Computed values

When a Zr substitutional on Y (Zr_Y) in Y2MnS4 (I41/amd) (site fraction 1/8) is calculated with r2SCAN, the a-axis length is 7.796 Å, the lattice parameter c is 11.02 Å, the average bond length at the dopant site (6 nearest neighbors) is 2.630 Å and the volume change per atom is -1.766 %.

We ran r2SCAN on Hg2SSe (R3m) and found that its a-axis length is 4.285 Å, its lattice parameter c is 21.05 Å, its ρ is 7.622 g/cc, its average distance from each atom to its closest neighbor is 2.596 Å and its average bond length from Hg to its 4 closest atoms is 2.628 Å.